Crystal & Space group & Case & Theory & Result \\
\hline
trigonal HgSe (mercury selenide) & P3221, no. 154 & uniaxially strained by -2.25% along [1-100], zero transverse strain & SevenNet-l3i5 (machine-learned potential) & elastic strain energy 0.932 meV/atom; stress along the uniaxial loading direction (positive for tension) -0.490 GPa \\
Ga3P2As & I-4m2 & -3% biaxial strain in the (001) plane, other dimensions held & SCAN & elastic strain energy 23.36 meV/atom; average in-plane stress (tensile positive) -6.568 GPa \\
orthorhombic ZnHg4Se2Te3 & Imm2, no. 44 & strained +4.5% in shear between [001] and [010] & PET-OMAD-S (machine-learned potential) & elastic strain energy 4.067 meV/atom; shear stress 0.940 GPa \\
beta-zinc molybdate & - & uniaxially strained by +3% along [001], zero transverse strain & MACE-MPA-0 (machine-learned potential) & elastic strain energy 6.975 meV/atom; stress along the uniaxial loading direction (positive for tension) 6.307 GPa \\
monoclinic AlGaS3 & Cc, no. 9 & uniaxially strained by +1.5% along [001], zero transverse strain & PBEsol & elastic strain energy 1.388 meV/atom; stress along the uniaxial loading direction (positive for tension) 1.376 GPa \\
orthorhombic VZr2B4 & Immm, no. 71 & +1.2% (001) biaxial strain & PET-OMAD-S (machine-learned potential) & elastic strain energy 3.854 meV/atom; average in-plane stress (tensile positive) 4.745 GPa \\
cubic ordered Ga0.75Al0.25N & P-43m, no. 215 & +1.6% (001) biaxial strain & GFN1-xTB (tight binding) & elastic strain energy 2.956 meV/atom; average in-plane stress (tensile positive) 2.270 GPa \\
NiAs-type magnesium selenide & - & +3% equibiaxial strain in (0001), other strain components zero & vdW-DF-C09 & elastic strain energy 17.02 meV/atom; average in-plane stress (tensile positive) 4.147 GPa \\